r²SCAN+rVV10 gives a-Zn–Si–Sn–O (23.5 at.% Zn, 9.1 at.% Si, 8.6 at.% Sn and 58.8 at.% O) (remark: a learned potential made the glass) a harmonic lattice specific heat CV at 500 K of 0.580 J g⁻¹ K⁻¹ and a harmonic lattice specific heat CV at 600 K of 0.602 J g⁻¹ K⁻¹. r²SCAN+rVV10 predicts that a-SbTe (atomic ratio Sb:Te = 58:42) (remark: a learned potential made the glass) has a harmonic lattice specific heat CV at 100 K of 0.170 J g⁻¹ K⁻¹, a harmonic lattice specific heat CV at 150 K of 0.186 J g⁻¹ K⁻¹, a harmonic lattice specific heat CV at 200 K of 0.192 J g⁻¹ K⁻¹, a harmonic lattice specific heat CV at 250 K of 0.195 J g⁻¹ K⁻¹, a harmonic lattice specific heat CV at 300 K of 0.197 J g⁻¹ K⁻¹ and a harmonic lattice specific heat CV at 400 K of 0.198 J g⁻¹ K⁻¹.